Calculated properties

[r2SCAN+U] MnGeTeO6 [P-31c], at 600 K: ω at 50% κph accumulation (100 nm grains) = 94 1/cm, ω at 90% κph accumulation (100 nm grains) = 314 1/cm